Computed values

Formula	System	Functional	Remark	Soft-mode wavenumber along a [1/cm]	Frequency of the b-polarised soft phonon [1/cm]	Soft-mode frequency (E ∥ c) [1/cm]	Soft-mode fraction of the ionic dielectric constant along a	Relative weight of the soft mode in the phonon part of the permittivity (E ∥ b)	Soft-mode fraction of the ionic dielectric constant along c
layered Ruddlesden-Popper perovskite Sr4Ti3O10	(001) film at +3% biaxial strain, space group Aea2, the ideal Ruddlesden-Popper cell's axes a ≤ b	PBEsol	the same calculation in r2SCAN+rVV10 missed its lab check; the Ruddlesden-Popper cell can't hold tilts that may lower it; the cell is polar, so this may be a frozen ferroelectric's response; r2SCAN+rVV10 missed a lab check of how strain shifts anatase's soft mode	131	131	172	0.18	0.18	0.24
perovskite BaTiO3 with 6 Hf for Ti in 8 formula units	one quasi-random cell, stress-free, space group P4mm, pseudocubic axes a ≤ b ≤ c	r2SCAN+rVV10	this method missed its lab check; the cell is polar, so this may be a frozen ferroelectric's response	92	92	123	0.13	0.13	0.20
rutile cell of 8 TiO2 formula units with 4 O replaced with F and 1 Ti atom removed	zero-stress geometry in C2/m, lowest-energy atomic arrangement found, directions of the perfect rutile cell, taking a ≤ b	LDA	the same calculation in r2SCAN+rVV10 missed its lab check; undoped rutile TiO2 comes out much too soft	84	84	84	0.28	0.28	0.11
SrHfO3 with the perovskite structure	(001)-oriented film under +1% biaxial strain, Pnma phase, pseudocubic axes with a ≤ b	PBEsol	the same calculation in r2SCAN+rVV10 missed its lab check; r2SCAN+rVV10 missed a lab check of how strain shifts anatase's soft mode	122	122	119	0.18	0.18	0.29